Relaxed structures from a DFT study of these cases:
- TiBr4 adsorbed on a full inhibitor layer of aniline (bound by aniline → C6H6N* + ½ H2; 5.4 per nm²) on bare Cu(111)
- the reaction TiBr4 → TiBr3* + Br* at a full inhibitor layer of aniline (bound by aniline → C6H6N* + ½ H2; 5.4 per nm²) on bare Cu(111)
- the reaction [C6H6N]* + TiBr4 → Br* + [C6H6N]TiBr3 at a full inhibitor layer of aniline (bound by aniline → C6H6N* + ½ H2; 5.4 per nm²) on bare Cu(111)
- TiBr4 adsorbed on a full inhibitor layer of aniline (bound by aniline → C6H6N* + ½ H2; 5.4 per nm²), less one molecule per cell, on bare Cu(111)
- the reaction TiBr4 → TiBr3* + Br* at a full inhibitor layer of aniline (bound by aniline → C6H6N* + ½ H2; 5.4 per nm²), less one molecule per cell, on bare Cu(111)
- the reaction [C6H6N]* + TiBr4 → Br* + [C6H6N]TiBr3 at a full inhibitor layer of aniline (bound by aniline → C6H6N* + ½ H2; 5.4 per nm²), less one molecule per cell, on bare Cu(111)

They can include metastable forms and reference structures, such as a clean host or a free molecule. Learned potentials proposed many of the starting structures, and made any amorphous part.

A slab (Br4C48Cu108H48N8Ti), relaxed in r2SCAN+rVV10 with the first 54 atoms held:
217
Lattice="13.0813 0 0 -6.5407 11.3288 0 0 0 30" pbc="T T F"
Cu 2.907 0 6
Cu 7.267 0 6
Cu 11.628 0 6
Cu 0.727 1.259 6
Cu 5.087 1.259 6
Cu 9.448 1.259 6
Cu -1.454 2.518 6
Cu 2.907 2.518 6
Cu 7.267 2.518 6
Cu 0.727 3.776 6
Cu 5.087 3.776 6
Cu 9.448 3.776 6
Cu -1.454 5.035 6
Cu 2.907 5.035 6
Cu 7.267 5.035 6
Cu -3.634 6.294 6
Cu 0.727 6.294 6
Cu 5.087 6.294 6
Cu -1.454 7.553 6
Cu 2.907 7.553 6
Cu 7.267 7.553 6
Cu -3.634 8.811 6
Cu 0.727 8.811 6
Cu 5.087 8.811 6
Cu -5.814 10.07 6
Cu -1.453 10.07 6
Cu 2.907 10.07 6
Cu 1.454 0 8.056
Cu 5.814 0 8.056
Cu 10.174 0 8.056
Cu -0.727 1.259 8.056
Cu 3.634 1.259 8.056
Cu 7.994 1.259 8.056
Cu 1.454 2.518 8.056
Cu 5.814 2.518 8.056
Cu 10.174 2.518 8.056
Cu -0.727 3.776 8.056
Cu 3.634 3.776 8.056
Cu 7.994 3.776 8.056
Cu -2.907 5.035 8.056
Cu 1.454 5.035 8.056
Cu 5.814 5.035 8.056
Cu -0.727 6.294 8.056
Cu 3.634 6.294 8.056
Cu 7.994 6.294 8.056
Cu -2.907 7.553 8.056
Cu 1.454 7.553 8.056
Cu 5.814 7.553 8.056
Cu -5.087 8.811 8.056
Cu -0.727 8.811 8.056
Cu 3.634 8.811 8.056
Cu -2.907 10.07 8.056
Cu 1.454 10.07 8.056
Cu 5.814 10.07 8.056
Cu 8.681 0.003 10.066
Cu 6.526 1.211 10.093
Cu 2.172 1.283 10.144
Cu 10.897 1.258 10.101
Cu 4.346 2.502 10.09
Cu 8.713 2.522 10.085
Cu 10.893 3.747 10.091
Cu 2.183 3.78 10.114
Cu 6.489 3.75 10.097
Cu 0.015 5.044 10.08
Cu 4.328 5.007 10.137
Cu 8.742 4.996 10.131
Cu -2.226 6.278 10.097
Cu 2.192 6.318 10.125
Cu 6.56 6.275 10.09
Cu 0.024 7.544 10.131
Cu 4.37 7.542 10.081
Cu -2.193 8.794 10.074
Cu 2.175 8.8 10.076
Cu -0.041 10.044 10.13
Cu 4.386 10.042 10.068
Cu -4.354 10.057 10.117
Cu -6.519 11.321 10.101
Cu -2.229 11.307 10.131
Cu -0.022 2.476 10.162
Cu 8.721 7.545 10.153
Cu 6.541 8.749 10.169
Cu -1.434 5.037 12.027
Cu -1.441 7.503 12.042
Cu 2.915 10.159 11.98
Cu 11.629 0.011 12.068
Cu 5.083 1.219 12.073
Cu 9.413 1.225 12.086
Cu 7.253 2.446 12.067
Cu 0.717 3.763 12.079
Cu 7.254 4.93 12.057
Cu 5.122 6.252 12.059
Cu 3.027 7.664 12.134
Cu 7.262 10.018 12.085
Cu 2.824 0.08 12.207
Cu -1.453 2.536 12.241
Cu 2.956 2.611 12.178
Cu 5.112 3.743 12.247
Cu 9.427 3.663 12.231
Cu 2.85 5.166 12.187
Cu 9.437 6.215 12.239
Cu 0.704 6.3 12.241
Cu -3.616 8.792 12.173
Cu 0.795 8.799 12.169
Cu 5.153 8.822 12.232
Cu -1.55 10.036 12.161
Cu 0.673 11.308 12.232
Cu 0.691 1.243 12.287
Cu 7.276 7.439 12.293
N 3.951 3.323 13.827
N 10.753 3.319 13.85
N 1.889 6.002 13.822
N 3.89 8.616 13.766
N -2.632 9.375 13.831
N 0.549 10.055 13.755
N 1.82 0.756 13.887
H 7.31 4.223 13.92
N 8.375 6.747 13.881
H -2.355 4.323 14.046
H -1.521 6.876 13.973
H 3.404 9.492 13.972
H -0.344 9.599 13.953
H 3.498 4.197 14.094
H 2.324 6.893 14.057
H 7.133 9.664 14.093
H 5.149 0.893 14.206
H 2.277 1.616 14.187
H 0.725 3.589 14.232
H -4.303 7.609 14.244
H -3.068 10.233 14.168
H 5.112 6.253 14.32
H 11.594 0.791 14.363
H 8.341 0.972 14.545
C 7.607 4.631 14.895
C -1.691 7.373 14.936
C 4.323 2.715 15.04
C 1.555 5.414 15.05
C 8.143 5.918 14.994
C 4.286 8.126 15.022
C -2.261 8.651 14.981
C -5.633 10.115 15.042
C 1.078 10.333 15.034
C 1.517 0.044 15.058
C 4.926 1.457 15.118
C 10.889 2.695 15.101
C 0.97 4.149 15.14
C 11.366 1.387 15.249
C 4.889 6.879 15.19
C 8.207 0.233 15.335
H 0.416 8.458 15.84
H 7.007 2.833 15.882
C 7.418 3.826 16.007
H -0.92 5.701 16.021
H 3.595 9.885 16.042
C -1.352 6.69 16.093
C 0.863 9.416 16.071
C 4.062 3.389 16.242
H 3.586 4.36 16.207
H 10.238 4.439 16.169
C 1.835 6.098 16.244
H 2.286 7.081 16.199
H 6.768 8.428 16.154
C 4.04 8.905 16.162
C -2.478 9.209 16.248
C 7.223 9.407 16.21
C 1.868 0.574 16.311
C 5.26 0.908 16.349
C 10.625 3.432 16.265
C 8.47 6.37 16.281
H -2.934 10.188 16.316
H 2.353 1.54 16.359
H 0.241 2.608 16.417
C 0.689 3.589 16.374
H -4.186 7.358 16.399
H -0.817 11.263 16.389
C 11.607 0.863 16.509
C 5.204 6.421 16.46
H 5.67 5.454 16.569
H 5.461 11.189 16.596
C 8.507 0.556 16.65
H 8.905 1.536 16.872
C 7.736 4.297 17.277
C -1.562 7.265 17.342
C 8.259 5.579 17.401
C 4.35 8.438 17.428
C -2.129 8.532 17.407
C 1.184 9.738 17.379
C -5.51 9.946 17.445
C 5.01 1.594 17.532
C 4.407 2.844 17.467
C 10.869 2.905 17.523
C 1.547 5.534 17.476
C -4.928 11.207 17.484
C 0.974 4.271 17.553
C 4.93 7.186 17.588
C 11.374 1.616 17.656
C 1.726 10.983 17.679
H 7.576 3.668 18.145
H -1.294 6.723 18.241
H 0.996 9.011 18.163
H 4.141 9.068 18.286
H 1.895 0.327 18.431
H 4.2 3.407 18.371
H 10.668 3.514 18.398
H 8.519 5.976 18.376
H 1.78 6.092 18.378
H -2.315 9.004 18.366
H 7.385 9.385 18.354
H 5.288 1.154 18.483
H 0.739 3.819 18.51
H 11.582 1.199 18.635
H 5.185 6.81 18.573
H 1.96 11.252 18.703
Br 8.837 2.129 20.701
Br 6.446 5.077 20.842
Br -2.857 5.668 20.88
Ti 8.5 4.258 21.599
Br 8.501 4.143 23.924

A slab (Br4C48Cu108H48N8Ti), relaxed in r2SCAN+rVV10 with the first 54 atoms held:
217
Lattice="13.0813 0 0 -6.5407 11.3288 0 0 0 30" pbc="T T F"
Cu 2.907 0 6
Cu 7.267 0 6
Cu 11.628 0 6
Cu 0.727 1.259 6
Cu 5.087 1.259 6
Cu 9.448 1.259 6
Cu -1.454 2.518 6
Cu 2.907 2.518 6
Cu 7.267 2.518 6
Cu 0.727 3.776 6
Cu 5.087 3.776 6
Cu 9.448 3.776 6
Cu -1.454 5.035 6
Cu 2.907 5.035 6
Cu 7.267 5.035 6
Cu -3.634 6.294 6
Cu 0.727 6.294 6
Cu 5.087 6.294 6
Cu -1.454 7.553 6
Cu 2.907 7.553 6
Cu 7.267 7.553 6
Cu -3.634 8.811 6
Cu 0.727 8.811 6
Cu 5.087 8.811 6
Cu -5.814 10.07 6
Cu -1.453 10.07 6
Cu 2.907 10.07 6
Cu 1.454 0 8.056
Cu 5.814 0 8.056
Cu 10.174 0 8.056
Cu -0.727 1.259 8.056
Cu 3.634 1.259 8.056
Cu 7.994 1.259 8.056
Cu 1.454 2.518 8.056
Cu 5.814 2.518 8.056
Cu 10.174 2.518 8.056
Cu -0.727 3.776 8.056
Cu 3.634 3.776 8.056
Cu 7.994 3.776 8.056
Cu -2.907 5.035 8.056
Cu 1.454 5.035 8.056
Cu 5.814 5.035 8.056
Cu -0.727 6.294 8.056
Cu 3.634 6.294 8.056
Cu 7.994 6.294 8.056
Cu -2.907 7.553 8.056
Cu 1.454 7.553 8.056
Cu 5.814 7.553 8.056
Cu -5.087 8.811 8.056
Cu -0.727 8.811 8.056
Cu 3.634 8.811 8.056
Cu -2.907 10.07 8.056
Cu 1.454 10.07 8.056
Cu 5.814 10.07 8.056
Cu 8.682 0.003 10.064
Cu 6.528 1.211 10.089
Cu 2.172 1.282 10.141
Cu 10.898 1.256 10.099
Cu 4.346 2.502 10.087
Cu 8.715 2.522 10.086
Cu 6.489 3.75 10.095
Cu 10.893 3.745 10.09
Cu 2.183 3.779 10.111
Cu 0.016 5.044 10.078
Cu 4.326 5.006 10.135
Cu 8.743 4.995 10.131
Cu -2.226 6.276 10.094
Cu 2.192 6.317 10.123
Cu 6.56 6.272 10.088
Cu 0.025 7.545 10.132
Cu 4.368 7.54 10.079
Cu -2.193 8.79 10.069
Cu 2.171 8.8 10.08
Cu -0.04 10.044 10.129
Cu 4.386 10.04 10.064
Cu -4.353 10.055 10.114
Cu -6.519 11.32 10.097
Cu -2.229 11.307 10.125
Cu -0.023 2.474 10.158
Cu 8.719 7.543 10.151
Cu 6.539 8.746 10.166
Cu -1.432 5.038 12.022
Cu -1.443 7.5 12.04
Cu 2.918 10.159 11.978
Cu 11.631 0.008 12.064
Cu 5.084 1.217 12.064
Cu 9.416 1.225 12.084
Cu 7.254 2.447 12.064
Cu 0.716 3.761 12.072
Cu 7.254 4.926 12.055
Cu 5.121 6.25 12.055
Cu 3.023 7.663 12.132
Cu -1.557 10.031 12.146
Cu 7.261 10.014 12.075
Cu 2.823 0.079 12.202
Cu -1.452 2.532 12.236
Cu 2.958 2.61 12.175
Cu 5.113 3.742 12.247
Cu 9.429 3.662 12.24
Cu 2.846 5.163 12.186
Cu 9.436 6.211 12.238
Cu 0.704 6.302 12.241
Cu -3.619 8.787 12.169
Cu 0.787 8.801 12.182
Cu 5.151 8.82 12.231
Cu 0.678 11.312 12.227
Cu 0.69 1.241 12.282
Cu 7.275 7.435 12.293
N 3.957 3.318 13.83
N 10.759 3.315 13.847
N 1.886 5.991 13.825
N 3.887 8.609 13.766
N -2.625 9.369 13.827
N 0.542 10.068 13.751
N 1.82 0.754 13.881
H 7.299 4.222 13.939
N 8.374 6.744 13.881
H -2.331 4.319 14.041
H -1.524 6.866 13.985
H 3.4 9.485 13.97
H -0.375 9.666 13.953
H 3.503 4.192 14.093
H 2.327 6.881 14.055
H 7.129 9.665 14.094
H 5.161 0.894 14.217
H 2.277 1.614 14.178
H 0.713 3.584 14.248
H -4.302 7.607 14.239
H -3.063 10.227 14.16
H 5.109 6.249 14.331
H 11.602 0.791 14.369
H 8.33 0.979 14.559
C 7.602 4.635 14.909
C -1.691 7.371 14.944
C 4.328 2.714 15.044
C 8.143 5.922 14.997
C 4.288 8.127 15.024
C -2.257 8.65 14.981
C -5.635 10.117 15.041
C 1.081 10.333 15.031
C 1.516 0.046 15.053
C 4.933 1.457 15.126
C 10.889 2.694 15.1
C 1.551 5.41 15.054
C 0.963 4.147 15.152
C 4.891 6.88 15.197
C 8.207 0.232 15.341
C 11.367 1.387 15.253
H 0.428 8.449 15.819
H 6.999 2.848 15.912
C 7.415 3.84 16.028
H -0.92 5.705 16.04
H 3.603 9.893 16.036
C -1.351 6.695 16.105
C 0.873 9.405 16.059
C 4.063 3.391 16.244
H 3.586 4.361 16.207
H 10.232 4.438 16.164
C 1.836 6.098 16.245
H 2.291 7.079 16.197
H 6.772 8.431 16.156
C 4.046 8.912 16.16
C -2.473 9.217 16.245
C 7.226 9.409 16.21
C 1.868 0.578 16.305
C 10.618 3.431 16.262
C 8.476 6.381 16.281
H -2.925 10.197 16.308
C 5.266 0.912 16.359
H 2.351 1.545 16.351
H 0.238 2.613 16.437
C 0.685 3.592 16.39
H -4.18 7.369 16.392
H -0.807 11.269 16.403
C 11.604 0.864 16.515
C 5.206 6.428 16.468
H 5.669 5.46 16.583
H 5.461 11.192 16.604
C 8.51 0.545 16.658
H 8.904 1.524 16.888
C 7.738 4.319 17.294
C -1.558 7.28 17.35
C 8.267 5.599 17.407
C -2.124 8.546 17.407
C 4.355 8.451 17.428
C 1.19 9.719 17.369
C -5.504 9.95 17.443
C 5.011 1.6 17.54
C 4.406 2.849 17.471
C 10.859 2.906 17.521
C 1.551 5.539 17.481
C -4.923 11.211 17.479
C 0.974 4.279 17.564
C 4.933 7.198 17.593
C 11.366 1.619 17.659
C 1.732 10.962 17.679
H 1.007 8.985 18.147
H 7.576 3.697 18.166
H -1.287 6.744 18.251
H 4.149 9.084 18.284
H 1.901 0.333 18.424
H 4.196 3.414 18.373
H 10.652 3.516 18.394
H 8.532 6.002 18.378
H 1.79 6.099 18.379
H -2.307 9.026 18.363
H 7.395 9.389 18.353
H 5.289 1.164 18.492
H 0.744 3.83 18.524
H 11.571 1.205 18.639
H 5.188 6.825 18.578
H 1.965 11.222 18.704
Br 8.683 2.126 20.644
Br -2.65 5.502 20.809
Br 6.616 5.306 20.904
Ti 8.598 4.267 21.579
Br 8.667 4.121 23.901

A slab (C48Cu108H48N8), relaxed in r2SCAN+rVV10 with the first 54 atoms held:
212
Lattice="13.0813 0 0 -6.5407 11.3288 0 0 0 27.5" pbc="T T F"
Cu 2.907 0 6
Cu 7.267 0 6
Cu 11.628 0 6
Cu 0.727 1.259 6
Cu 5.087 1.259 6
Cu 9.448 1.259 6
Cu -1.454 2.518 6
Cu 2.907 2.518 6
Cu 7.267 2.518 6
Cu 0.727 3.776 6
Cu 5.087 3.776 6
Cu 9.448 3.776 6
Cu -1.454 5.035 6
Cu 2.907 5.035 6
Cu 7.267 5.035 6
Cu -3.634 6.294 6
Cu 0.727 6.294 6
Cu 5.087 6.294 6
Cu -1.454 7.553 6
Cu 2.907 7.553 6
Cu 7.267 7.553 6
Cu -3.634 8.811 6
Cu 0.727 8.811 6
Cu 5.087 8.811 6
Cu -5.814 10.07 6
Cu -1.453 10.07 6
Cu 2.907 10.07 6
Cu 1.454 0 8.055
Cu 5.814 0 8.055
Cu 10.174 0 8.055
Cu -0.727 1.259 8.055
Cu 3.634 1.259 8.055
Cu 7.994 1.259 8.055
Cu 1.454 2.518 8.055
Cu 5.814 2.518 8.055
Cu 10.174 2.518 8.055
Cu -0.727 3.776 8.055
Cu 3.634 3.776 8.055
Cu 7.994 3.776 8.055
Cu -2.907 5.035 8.055
Cu 1.454 5.035 8.055
Cu 5.814 5.035 8.055
Cu -0.727 6.294 8.055
Cu 3.634 6.294 8.055
Cu 7.994 6.294 8.055
Cu -2.907 7.553 8.055
Cu 1.454 7.553 8.055
Cu 5.814 7.553 8.055
Cu -5.087 8.811 8.055
Cu -0.727 8.811 8.055
Cu 3.634 8.811 8.055
Cu -2.907 10.07 8.055
Cu 1.454 10.07 8.055
Cu 5.814 10.07 8.055
Cu 2.155 6.287 10.035
Cu 0.025 0.002 10.07
Cu 6.582 1.235 10.127
Cu 2.19 1.271 10.132
Cu 10.884 1.26 10.077
Cu -0.019 2.484 10.14
Cu 4.36 2.495 10.095
Cu 8.746 2.518 10.125
Cu 2.164 3.743 10.067
Cu 6.516 3.746 10.12
Cu 10.899 3.774 10.128
Cu -0.05 5.015 10.093
Cu 4.357 4.992 10.077
Cu 8.723 5.025 10.096
Cu -2.223 6.249 10.147
Cu 6.551 6.296 10.081
Cu -0.024 7.537 10.066
Cu 4.349 7.538 10.082
Cu -4.355 7.571 10.129
Cu -2.183 8.797 10.098
Cu 2.173 8.822 10.093
Cu 6.515 8.774 10.131
Cu -4.351 10.06 10.106
Cu 4.355 10.05 10.086
Cu -2.215 11.289 10.146
Cu -0.034 10.085 10.174
Cu 2.182 11.295 10.158
Cu 11.674 0.005 12.006
Cu 2.834 5.074 12
Cu 5.071 6.24 12.048
Cu -1.444 7.469 12.049
Cu 5.135 1.196 12.05
Cu 9.513 1.198 12.125
Cu 7.311 2.522 12.139
Cu 0.705 3.787 12.079
Cu 7.237 5.024 12.066
Cu 0.69 6.253 12.062
Cu 2.853 7.484 12.054
Cu 0.727 8.737 12.091
Cu 7.244 10.052 12.051
Cu 2.834 0.077 12.193
Cu 11.62 2.523 12.157
Cu 2.969 2.616 12.163
Cu 5.123 3.755 12.236
Cu 9.496 3.868 12.158
Cu 9.369 6.321 12.179
Cu 7.247 7.57 12.202
Cu 5.068 8.718 12.189
Cu -3.576 8.864 12.178
Cu 2.982 9.984 12.221
Cu 0.701 1.295 12.252
Cu -1.426 10.007 12.289
Cu 0.758 11.226 12.316
N 1.834 0.787 13.844
N 3.952 3.365 13.836
N 8.17 7.089 13.851
N 4.26 9.375 13.853
N -2.551 9.494 13.875
H 2.998 6.982 13.961
H -1.086 7.193 14.001
H 5.12 0.934 14.108
H 2.321 1.638 14.118
H 3.531 4.253 14.102
H -4.093 7.628 14.13
N 8.04 0.105 14.153
C 7.964 2.502 14.224
H 7.232 9.672 14.2
H 4.898 10.081 14.212
H -3.041 10.326 14.202
C 8.716 1.281 14.256
C 8.612 3.749 14.298
C 10.019 3.855 14.337
H 5.521 6.803 14.303
C 10.146 1.409 14.362
C 10.776 2.668 14.42
H 6.907 2.441 14.473
H 8.007 4.628 14.473
H -2.593 4.817 14.511
H 2.069 10.653 14.472
H 10.734 0.522 14.556
H -1.243 2.722 14.65
C 2.846 7.635 14.83
C 3.561 8.835 14.93
C 1.333 0.237 15.031
C 4.885 1.446 15.046
C 4.303 2.718 15.026
C 7.539 6.71 15.046
C -1.487 7.553 14.959
C -2.219 8.747 15.015
C -5.797 10.297 15.096
C 6.149 6.583 15.166
H 1.502 6.248 15.745
C 2.037 7.185 15.862
H -0.654 5.888 16.023
H -3.687 6.573 16.116
C -1.204 6.82 16.102
C 5.198 0.81 16.236
C 1.452 0.962 16.229
H 1.92 1.941 16.206
C 8.318 6.508 16.197
C 3.509 9.509 16.162
H -0.866 11.166 16.201
C 4.068 3.338 16.264
H 3.65 4.341 16.265
H 6.391 8.793 16.328
C -2.649 9.176 16.286
C 6.836 9.778 16.305
H 4.121 10.394 16.298
C 5.567 6.325 16.402
H -3.238 10.083 16.365
H 4.487 6.323 16.483
H 11.633 1.677 16.942
C 1.933 7.908 17.044
H 9.612 0.657 17.162
C 2.703 9.057 17.195
C 1.024 0.432 17.437
C 7.734 6.24 17.42
C -1.61 7.274 17.352
C -2.33 8.463 17.43
C 4.909 1.417 17.452
N 11.476 2.514 17.493
C 4.362 2.694 17.456
C 6.351 6.153 17.536
C 6.972 10.502 17.485
H 2.181 4.095 17.739
C 9.324 1.467 17.821
H 1.288 7.57 17.843
Cu -0.167 3.519 17.854
C 10.236 2.521 18.049
H 2.675 9.609 18.129
H 7.422 0.617 18.247
H -1.363 6.71 18.243
H 1.151 1.015 18.343
N 1.356 4.373 18.257
H 8.369 6.103 18.286
H 5.123 0.91 18.385
C 8.09 1.448 18.437
H 4.165 3.191 18.401
H -2.671 8.833 18.39
H 6.629 10.084 18.423
H 5.893 5.964 18.5
H 3.737 5.46 18.667
C 9.827 3.569 18.902
H 10.513 4.394 19.072
C 1.656 5.303 19.203
C 7.708 2.48 19.293
C 2.963 5.825 19.334
C 8.589 3.537 19.514
H 6.74 2.464 19.778
H -0.336 5.388 20.011
C 0.664 5.805 20.073
H 8.301 4.344 20.179
C 3.247 6.818 20.251
H 4.254 7.215 20.311
C 0.959 6.802 20.984
C 2.249 7.325 21.08
H 0.176 7.177 21.634
H 2.471 8.109 21.793

A slab (Br4C48Cu108H48N8Ti), relaxed in r2SCAN+rVV10 with the first 54 atoms held:
217
Lattice="13.0813 0 0 -6.5407 11.3288 0 0 0 30" pbc="T T F"
Cu 2.907 0 6
Cu 7.267 0 6
Cu 11.628 0 6
Cu 0.727 1.259 6
Cu 5.087 1.259 6
Cu 9.448 1.259 6
Cu -1.454 2.518 6
Cu 2.907 2.518 6
Cu 7.267 2.518 6
Cu 0.727 3.776 6
Cu 5.087 3.776 6
Cu 9.448 3.776 6
Cu -1.454 5.035 6
Cu 2.907 5.035 6
Cu 7.267 5.035 6
Cu -3.634 6.294 6
Cu 0.727 6.294 6
Cu 5.087 6.294 6
Cu -1.454 7.553 6
Cu 2.907 7.553 6
Cu 7.267 7.553 6
Cu -3.634 8.811 6
Cu 0.727 8.811 6
Cu 5.087 8.811 6
Cu -5.814 10.07 6
Cu -1.453 10.07 6
Cu 2.907 10.07 6
Cu 1.454 0 8.056
Cu 5.814 0 8.056
Cu 10.174 0 8.056
Cu -0.727 1.259 8.056
Cu 3.634 1.259 8.056
Cu 7.994 1.259 8.056
Cu 1.454 2.518 8.056
Cu 5.814 2.518 8.056
Cu 10.174 2.518 8.056
Cu -0.727 3.776 8.056
Cu 3.634 3.776 8.056
Cu 7.994 3.776 8.056
Cu -2.907 5.035 8.056
Cu 1.454 5.035 8.056
Cu 5.814 5.035 8.056
Cu -0.727 6.294 8.056
Cu 3.634 6.294 8.056
Cu 7.994 6.294 8.056
Cu -2.907 7.553 8.056
Cu 1.454 7.553 8.056
Cu 5.814 7.553 8.056
Cu -5.087 8.811 8.056
Cu -0.727 8.811 8.056
Cu 3.634 8.811 8.056
Cu -2.907 10.07 8.056
Cu 1.454 10.07 8.056
Cu 5.814 10.07 8.056
Cu 8.692 0.006 10.074
Cu 6.537 1.218 10.096
Cu 2.179 1.26 10.14
Cu 10.909 1.262 10.096
Cu 4.343 2.502 10.091
Cu 8.719 2.519 10.066
Cu -2.169 3.76 10.082
Cu 2.147 3.759 10.104
Cu 6.493 3.756 10.097
Cu -0.029 5.001 10.128
Cu 4.357 5.006 10.081
Cu 8.719 5.041 10.088
Cu -2.214 6.24 10.125
Cu 2.189 6.321 10.083
Cu 6.547 6.302 10.091
Cu -0.015 7.523 10.052
Cu 4.346 7.552 10.106
Cu -2.172 8.792 10.08
Cu 2.182 8.797 10.07
Cu -4.349 10.041 10.109
Cu 4.382 10.06 10.105
Cu -6.528 11.324 10.109
Cu -2.218 11.293 10.131
Cu 0.007 2.489 10.192
Cu -4.343 7.546 10.161
Cu 6.522 8.759 10.157
Cu -0.017 10.087 10.158
Cu 7.245 2.498 12.05
Cu 9.392 3.739 12.049
Cu 2.876 5.117 12.022
Cu -1.422 7.456 12.016
Cu 0.73 8.763 12.048
Cu 2.843 10.118 11.993
Cu 11.621 0.003 12.12
Cu 5.106 1.219 12.06
Cu 9.439 1.263 12.067
Cu 7.222 4.975 12.058
Cu 0.76 6.28 12.054
Cu 5.093 6.26 12.057
Cu 7.268 10.004 12.067
Cu 2.864 0.019 12.186
Cu -1.467 2.54 12.163
Cu 2.95 2.57 12.153
Cu 0.741 3.785 12.226
Cu 5.085 3.758 12.248
Cu 9.416 6.261 12.249
Cu -3.515 8.806 12.165
Cu 5.113 8.773 12.246
Cu -1.428 10.057 12.219
Cu 0.722 1.234 12.293
Cu 7.278 7.494 12.268
Cu 2.908 7.567 12.267
Cu 7.291 0.012 12.355
Br -2.202 4.546 13.737
N 3.827 3.402 13.8
H -0.264 7.662 13.77
N 3.796 8.585 13.765
N 1.886 0.582 13.863
N 8.404 7.071 13.856
N -2.349 9.417 13.868
H 3.422 9.535 13.864
H 8.18 2.484 14.016
H 3.289 4.237 14.032
H 6.683 4.989 14.108
H -4.123 7.875 14.149
H 6.925 9.65 14.072
H 5.252 1.129 14.212
H 2.353 1.43 14.174
H -2.971 10.128 14.248
N 1.087 11.193 14.26
Br 11.396 0.86 14.54
H 0.867 10.275 14.641
H 4.575 6.144 14.722
C -0.508 8.048 14.772
C -1.605 8.905 14.939
C 8.42 2.039 14.985
C 4.163 2.815 15.026
Br 0.663 3.515 14.99
C 7.162 5.314 15.037
C 8.073 6.373 15.02
C -5.734 10.022 15.011
C -4.992 11.208 15.025
C 4.911 1.639 15.115
C 3.894 8.153 15.098
C 8.104 0.687 15.22
C 4.284 6.869 15.479
H 1.175 7.045 15.637
H 9.147 3.889 15.759
C 0.318 7.685 15.824
H 3.304 10.079 15.81
C 9.011 2.831 15.955
Ti -1.54 2.903 16.093
H 6.49 8.409 16.121
C 3.56 9.069 16.103
C 3.747 3.416 16.225
H 6.156 3.834 16.19
H 3.143 4.312 16.185
C 6.825 4.679 16.219
C 8.65 6.748 16.244
C 7.081 9.315 16.172
C 1.96 0.363 16.281
C 5.258 1.113 16.348
H 2.495 1.3 16.338
H -3.691 7.54 16.256
C -1.906 9.286 16.257
H 5.82 0.194 16.383
H -2.77 9.916 16.436
C 8.293 0.232 16.562
C 4.318 6.535 16.829
H 1.402 10.564 16.816
H 4.653 5.553 17.121
C 0.051 8.145 17.109
H -0.093 1.157 17.182
C 9.322 2.318 17.219
Br -1.639 5.09 17.257
C -1.087 8.918 17.316
C 7.348 5.107 17.433
C 8.269 6.146 17.433
C 3.546 8.712 17.437
C -5.514 9.763 17.397
C -4.825 10.968 17.443
C 8.902 1.005 17.515
C 4.902 1.752 17.53
C 4.143 2.913 17.455
N -0.739 1.843 17.586
C 3.932 7.433 17.816
Cu 0.144 3.576 17.895
H 0.712 7.886 17.925
H 9.62 2.984 18.019
H 3.233 9.437 18.179
H 5.429 10.616 18.157
H 3.864 3.457 18.349
H 7.383 9.189 18.298
H -1.339 9.26 18.315
H 2.076 0.031 18.39
H 7.055 4.617 18.355
H 8.716 6.484 18.361
H 9.031 0.619 18.52
H 5.216 1.349 18.486
C 11.798 1.326 18.793
H 3.926 7.132 18.857
C 5.135 11.275 18.963
N 1.491 3.839 19.139
H 2.073 3.034 19.335
H 0.225 6.148 19.271
H -1.613 3.251 19.7
C 11.367 2.177 19.814
C 1.872 4.91 19.882
C 1.128 6.112 19.869
C 4.61 10.756 20.138
H 4.525 9.68 20.252
C 1.529 7.211 20.605
H 0.931 8.116 20.575
H 3.612 3.965 20.75
C 3.031 4.881 20.698
C 10.826 1.652 20.978
C 10.72 0.275 21.152
C 3.424 5.99 21.426
C 2.684 7.171 21.387
H 10.5 2.325 21.761
H 4.318 5.932 22.036
H 2.988 8.032 21.969
H 3.767 11.199 22.068
